With r2SCAN and r2SCAN+rVV10, we obtain for Bi4MgTe7 [#164] a largest ω_LO among the polar modes of 234 cm⁻¹.
Calculations on scheelite LiYF4 with r2SCAN yield a mass-specific isochoric heat capacity at 298 K of 0.727 J g⁻¹ K⁻¹.